Calculated properties

Q: What does r²SCAN+rVV10 give for strontium-doped Hf$_{0.5}$Zr$_{0.5}$O$_{2}$, monoclinic P21/c polymorph, 6.25% cation-site substitution, 3.12% of O sites vacant as compensation (on a (001) polar-phase template at +2% epitaxial strain, in its own energetically favored orientation, one Hf$_{15}$Zr$_{15}$Sr$_{2}$O$_{62}$ quasirandom configuration)?
A: The average Z*$_{Born}$(Sr) is 2.68 e, the average Z*$_{Born}$(Hf) is 5.13 e, the average Z*$_{Born}$(Zr) is 5.19 e and the average Z*$_{Born}$(O) is -2.58 e.